Simulation summary

When BaF2 in Fm-3m (CaF2-type, under uniaxial tensile stress along [110]) is calculated with DFT (r2SCAN) (remark: past the first instability in r2SCAN), the shortest Ba–F bond length at peak stress among bonds present in the unstrained crystal is 2.59 Å, the max. Ba-F interatomic distance at max. stress (zero-strain neighbor list) is 3.09 Å, the smallest fluorine–fluorine separation at maximum stress between atoms that were neighbours at zero strain is 2.87 Å and the d_max(F–F) at peak stress over the neighbour pairs of the undeformed lattice is 3.44 Å.